Computed values

With ωB97M-V//ωB97X-D3(BJ), we obtain for gaseous BMe2I (name: iododimethylborane) a VIE of 9.27 eV and an ionization energy (adiabatic) of 9.08 eV.
With rev-vdW-DF2//r2SCAN+rVV10, we obtain for (dimethylamino)trimethylsilane adsorbed on (2×2) oxygen-covered Ru(0001) surface (¼ ML in threefold hcp sites) (1.01 nm² surface unit cell) (remark: not checked against measurements) an energy of molecular adsorption, with negative values meaning bound of -0.91 eV.
Calculations on the reaction Co(tmeda)* → Co* + tmeda* on Co/Si-terminated CoSi(100) (tmeda: tetramethylethylenediamine) with harmonic transition-state theory on RPBE//rev-vdW-DF2 (remark: DFT didn't follow the whole path) yield a log10 k_fwd (s⁻¹) at 200 °C of -1.4, a log10 k_fwd (s⁻¹) at 300 °C of 1.0, a log10 k_fwd (s⁻¹) at 400 °C of 2.7 and a base-10 logarithm of the per-site reverse rate constant in s⁻¹ at 300 °C and unit coverages of 5.7.
Calculations on Pt in place of one Ti atom 4.5 Å below the Si-terminated C49-TiSi2(021) surface (axes a < c < b, Pt relaxes off the site) with BEEF-vdW on rescaled rev-vdW-DF2 geometries (remark: the same calculation in rev-vdW-DF2 missed its lab check on pure metals; the real surface would probably be partly covered by its own adatoms) yield a formation energy of substitutional Pt on the Ti site (referenced to the elemental solids) of 2.51 eV.
Calculations on dissociative electron attachment to gas-phase N₂H₂ yielding NH⁻ + NH (parent molecule: diazene) with PBE0-D3(BJ)//ωB97X-D3(BJ) (remark: not checked against measurements) yield a thermochemical reaction threshold ΔE(0 K) of 4.84 eV.
With HISS, we obtain for Pt on Si's site in α-quartz SiO2 in P3221 (net spin 2 μB at charge 0 and 1 μB at charge -1) a configuration coordinate displacement ΔQ for the 0/-1 transition of 3.99 amu^½ Å and a ΔR_max between charge states 0 and -1 of 0.53 Å.
Calculations on the reaction Ru(tmm)(CO)3 → Ru(tmm)(CO)2* + CO* (Ru(tmm)(CO)3 = tricarbonyl(trimethylenemethane)ruthenium) at a full inhibitor layer of ethanol (bound by EtOH → C2H5O* + ½ H2; 4.2 per nm²) on clean Pt(111) surface (1.67 nm² surface unit cell) with rev-vdW-DF2//r2SCAN+rVV10 (remark: not checked against measurements; the reference layer relaxed to a lower form; the top may be a constrained point on the way into the layer) yield an apparent activation energy relative to the separated reactants of 1.94 eV and an inhibitor-induced shift in transition-state energy (inhibited minus uninhibited surface, each at its best site) of 4.93 eV.
With r2SCAN ΔSCF on r2SCAN+rVV10 geometries, we obtain for an O atom (in C9H17HfN2O3; bonded to H and O, and to Hf of the surface; donating an H bond to O) of the adsorbed product of the step O-Hf(C5H5)(NMe2)2* + O3 → O-Hf(C5H5)(NMe2)(NMeCH2-OOOH)* (earlier: HfCp(NMe2)3 binds at O-H and loses NMe2 as HNMe2) on hydroxylated monoclinic HfO2(-111), with 2.3 terminal OH and 2.3 bridging OH per nm² (coverage 0.76 per nm²) (remark: not checked against measurements; the product may have lower forms) an O 1s BE shift due to initial-state effects (reference: O attached to one O in an isolated O₃ molecule) of -1.25 eV.
Calculations on the gas-phase dissociative electron attachment e⁻ + ZnMe(SiMe3) → ZnMe + SiMe3⁻ with PBE0-D3(BJ)//ωB97X-D3(BJ) (remark: not checked against measurements) yield a thermochemical reaction threshold ΔE(0 K) of 2.07 eV.
With LAK on r2SCAN geometries, we obtain for a Ga atom (neighbours O at 1.78, 1.82, 1.88 and 1.88 Å; nearest metal Ga at 2.98 Å; 4.59 Å from the defect) at an O vacancy (charge +1; the missing O was bonded to 2 Ga and 1 Zn; nearest metals Ga at 1.9 Å, Ga at 1.9 Å, Zn at 2.6 Å, Ga at 3.1 Å and Ga at 3.3 Å) in amorphous Ga-Zn-O with Ga:Zn = 5:1 (remark: a learned potential made the glass; this form is never the stable one in HSE06) a Ns↑ − Ns↓ in the atom's PAW sphere of 0.003 electrons, a spin-up minus spin-down p occupancy of the atom's PAW sphere of 0.005 electrons and a d-projected spin population within the atomic PAW sphere of 0.001 electrons.
Calculations on polar orthorhombic (Pca21) HfO2 with Lu on 6.25% of the cation sites and Ta on 6.25% of the cation sites (stress-free, one quasi-random Hf28Lu2Ta2O64 cell, single domain, axis 1 the long one and 3 along the polarization as counted from fluorite) with HSE06 hybrid DFT (remark: not checked against measurements) yield a piezoelectric coefficient d33 of -1.6 pm/V, a piezoelectric coefficient d31 of -4.3 pm/V, a piezoelectric coefficient d32 of -1.4 pm/V, a piezoelectric coefficient d15 of -3.5 pm/V, a piezoelectric coefficient d24 of 5.8 pm/V and a d33,f with in-plane substrate clamping, along c of -3.17 pm/V.
With B3LYP-D4/C-PCM with no outer waters, we obtain for [Hg(C₃H₄N₂)(H₂O)₅]²⁺(aq) (distorted octahedral, singlet, ligand bound by 1 ring N, protonated at ring N; ligand, in any protonation state: imidazole) a bond distance d(O–H) for the H with the most positive atomic charge of 0.973 Å, a vibrational zero-point energy of 501.9 kJ mol⁻¹ and a ligancy of Hg of 6.
With HSE06 on r2SCAN geometries, we obtain for an O atom (bonded to 3 In; 3.13 Å from the defect) at an O vacancy (charge 0; the missing O was bonded to 3 In; nearest metals In at 1.9 Å, In at 2.0 Å, In at 2.3 Å, In at 3.5 Å and In at 3.8 Å) in amorphous In-Ga-Zn oxide (In:Ga:Zn = 10:1:1) (remark: such values missed their lab check; a learned potential made the glass; it may ionize in a larger cell) an oxygen-17 quadrupolar coupling C_Q of 5.69 MHz.
With r2SCAN+rVV10, we obtain for tetragonal P42/nmc Hf₀.₅Zr₀.₅O₂ (Hf₁₆Zr₁₆O₆₄ SQS supercell, one configuration, matched to the polar phase's (001) plane at -2% biaxial strain, own lowest-energy orientation) a volume per cation of 33.09 Å³ and a mean in-plane stress (tensile positive) of -2.7 GPa.
With B2GP-PLYP-D3(BJ)//ωB97X-D3(BJ), we obtain for the gas-phase dissociative electron attachment e⁻ + V(OMe) → V⁻ + OCH3 (remark: not checked against measurements) a thermochemical reaction threshold ΔE(0 K) of 3.41 eV.
With r2SCAN ΔSCF on r2SCAN+rVV10 geometries, we obtain for an O atom (bonded to H and C) of intact adsorbed acetic acid on bare MgO(100) surface (0.71 nm⁻² coverage) (remark: not checked against measurements; at best metastable, as a reacted form is lower) an initial-state part of the O 1s shift (relative to O bonded to H and C in gaseous AcOH) of 0.94 eV.
Calculations on the reaction RhH(PF3)4(g) + Al(N(CH3)2)3(g) → RhAl(s) + 4 PF3(g) + 3 CH3NCH2(g) + 2 H2(g) with optB88-vdW//rev-vdW-DF2 (remark: this method missed its lab check, putting depositions too far uphill) yield an electronic energy change of the reaction, ΔE of 4.21 eV, a reaction Gibbs energy at 200 °C with all gaseous species at partial pressures of 1 bar of -1.62 eV, a reaction Gibbs energy at 300 °C with all gaseous species at partial pressures of 1 bar of -2.67 eV and a reaction Gibbs energy at 400 °C with all gaseous species at partial pressures of 1 bar of -3.71 eV.
Calculations on an O atom (bonded to H and C, and to Al of the surface) of intact adsorbed MeOH on a-Al₂O₃ functionalized with OH at 7.2 groups/nm² (0.90 nm⁻² coverage) with r2SCAN ΔSCF on r2SCAN+rVV10 geometries (remark: one small patch, and a learned potential made the glass; the surface is metastable, as it has a lower form) yield an O 1s binding energy (referenced to the vacuum level of the adsorbate-free surface, calibrated to one measured line) of 539.91 eV, an oxygen 1s core-electron binding energy shift (ΔCEBE) from the same level in the substrate of 3.88 eV, an initial-state O 1s chemical shift referenced to the substrate signal of 2.79 eV and a relaxation contribution to the O 1s chemical shift with respect to the substrate peak of 1.09 eV.
Calculations on SiCl₄ adsorbed on β-Si₃N₄(0001) bearing 6.0 Si–H bonds and 6.0 NH groups per nm² (intact molecule, surface coverage 0.67 nm^-2) with ωB97M-V//r2SCAN+rVV10 (remark: not checked against measurements) yield an adsorption energy, defined as E(adsorbate/surface) − E(surface) − E(free adsorbate) of -0.45 eV.
With HSE06 ΔSCF, we obtain for a Ga atom (bonded to 3 O at 1.82 to 1.86 Å and 1 N at 1.91 Å; bonded to the added N; 6.6 Å into the amorphous InGa3Zn2O8 from the interface) at an O vacancy with added N (charge 0; spin moment 1 μB; 6.4 Å into the amorphous InGa3Zn2O8 from the interface) in a stack of a-HfO₂/a-InGa₃Zn₂O₈ stack (remark: atoms' shifts narrowly missed their lab check; one small model of the interface; the mean of any spin-split line) a Ga 2p binding energy shift with respect to the same atom without the defect of -0.20 eV.
With r2SCAN+rVV10, we obtain for the reaction Si-H + H2O → Si-OH + H2 of one molecule with one Si-H bond in hydrogenated amorphous silicon carbonitride (SiCN:H) with 39% H (modelled as Si36N22C28H54) (at one 1.48 Å bond picked for a low product, with the attacked Si bonded to 2 H, 1 N and 1 C, and the leaving H to 1 Si, in the product) (remark: the glass is a bond-switching model) a q_Bader(attacked Si) of 2.97 e and a Bader charge of the molecule-derived O of -1.50 e.
Calculations on HF₂⁻ attack on a Hf(OH)₃-OHf(OH)₃ cluster representing HfO₂ with Hf–O bond rupture in aqueous medium (2 added explicit waters, c(etchant) = 1 mol/L, via initial addition of the new group to the metal) with ωB97M-V/SMD//B3LYP-D4 (remark: this method missed its lab check; includes the metal's uptake of water; the metal may hold too few waters; forms with a further bridge, which can be much lower, were left out) yield a G_rel of the reactant complex (RC) at 25 °C, with the infinitely separated reactants set to zero of -37.6 kJ mol⁻¹, a G(TS1) − G(separated reactants) for Hf–F formation at 25 °C of -23.4 kJ mol⁻¹, a free energy of intermediate 1 (bond not yet cleaved, new ligand other than water bound to the metal) at 25 °C with respect to the separated reactants of -107.0 kJ mol⁻¹, a free energy of the hydrogen-transfer transition state TS2 with respect to the isolated reactants at 25 °C of -88.8 kJ mol⁻¹, a Gibbs free energy of the second intermediate (bond intact, new non-water ligand on the metal) relative to the separated reactants at 25 °C of -112.1 kJ mol⁻¹ and a ΔG(TS3, Hf–F formation) vs. separated reactants at 25 °C of -91.8 kJ mol⁻¹.
With r2SCAN meta-GGA, we obtain for Ga at the Σ9 symmetric tilt grain boundary with [11̄0] tilt axis and (221) habit plane in fcc Ag (solute replacing Ag at 0.6 Å from the GB plane, coverage of 1 atom per 0.76 nm²) (remark: this method missed its lab check) a segregation energy from substitutional solution in bulk silver (negative when the solute is bound) of -0.20 eV.
Calculations on an O atom (bonded to 1 In and 2 Ga; 3.69 Å from the defect) at interstitial H (charge +1; as a hydroxyl; nearest metals Zn at 2.3 Å, Zn at 2.4 Å, In at 2.6 Å, In at 2.6 Å and In at 2.8 Å) in amorphous InGaZnO_x (In/Ga/Zn molar ratio 3/1/2) with HSE06 on r2SCAN geometries (remark: such values missed their lab check; a learned potential made the glass) yield an oxygen-17 quadrupolar coupling C_Q of 5.41 MHz.